Formula	Space group	System	Method	Remark	Result
reactant complex of the gas-phase oxidative addition NbHCp2 + N2H4 → NbH(NH2)2Cp2	-	triplet electronic state	PBE0-D3(BJ)//ωB97X-D3(BJ)	not checked against measurements	enthalpy relative to the separated reactants at 298 K -19.4 kJ mol⁻¹
reaction Sc(Me-amd)Cp2(g) + Al(N(CH3)2)3(g) → ScAl(s) + 15/2 C2H2(g) + 5 HCN(g) + 17/2 H2(g)	-	Me-amd: N,N'-dimethylacetamidinate	ωB97M(2) with measured sublimation enthalpies and rev-vdW-DF2's formation energy of the solid	the same calculation in ωB97M-V missed its lab check	ΔH_298K for the reaction 27.51 eV
Si2N2O	Cmc21	vanadium (V, which isn't a vacancy) on Si's site, net spin 2 μB at charge -1 and 3 μB at charge -2	DD-r2SCAN	-	mass-weighted structural difference ΔQ = (Σ m_i ΔR_i²)^½ between charge states -1 and -2 2.24 amu^½ Å; largest shift in atomic position between the relaxed -1 and -2 charge states 0.35 Å
the reaction HCOOH* → CHOH* + O* on Ir(211) precovered with 9.1 CO per nm²	-	1.09 nm² cell	rev-vdW-DF2	not checked against measurements	ΔE_rxn (species adsorbed separately) 0.99 eV
complex of added F and an N dangling bond (two Si nearest neighbors) in the vicinity of the Si2N2O/Si(001) interface	-	d_int = 4.6 Å (in a-Si2N2O, from interface #1)	r²SCAN	one site in one model; the site was built around H, so may be tight; a lower structure may be missing; not checked against measurements	energy of passivation with F2 molecules as the source or sink of atoms (E_F midway between the Si VBM and CBM, negative if exothermic) -0.92 eV; passivation energy with HF, releasing 1/2 H2 (negative if exothermic, Fermi level at Si midgap) 1.90 eV
amorphous In-Ga-Zn oxide (In:Ga:Zn = 3:1:2)	-	O atom (bonded to 2 In and 2 Zn; 2.93 Å from the defect) at an O vacancy (charge +2; the missing O was bonded to 2 In and 1 Zn; nearest metals Zn at 2.2 Å, In at 2.3 Å, In at 2.4 Å, Zn at 2.7 Å and In at 3.0 Å)	r²SCAN	such values missed their lab check; a learned potential made the glass; includes a lasting rearrangement of the glass	C_Q (e²qQ/h) of ¹⁷O 2.27 MHz; EFG asymmetry parameter η 0.79
gaseous WMe4	-	name: tetramethyltungsten	binary-encounter-Bethe (BEB) theory on G0W0 levels//ωB97X-D3(BJ)	not checked against measurements	electron collisional ionisation rate coefficient in a Maxwellian plasma with kT_e = 2 eV 1.2e-15 m³/s; electron collisional ionisation rate coefficient in a Maxwellian plasma with kT_e = 3 eV 7e-15 m³/s; electron collisional ionisation rate coefficient in a Maxwellian plasma with kT_e = 5 eV 3.7e-14 m³/s; electron collisional ionisation rate coefficient in a Maxwellian plasma with kT_e = 10 eV 1.7e-13 m³/s
amorphous indium zinc oxide with an atomic In:Zn ratio of 2:1	-	O atom (bonded to 4 In; to 3 In without the defect; 2.52 Å from the defect) at an O vacancy holding two H (charge 0; as two H on metals; the missing O was bonded to 3 In and 1 Zn; nearest metals In at 2.0 Å, In at 2.1 Å, In at 2.4 Å, Zn at 2.7 Å and In at 3.3 Å)	HSE06 on r2SCAN geometries	such values missed their lab check; a learned potential made the glass	C_Q (e²qQ/h) of ¹⁷O 2.82 MHz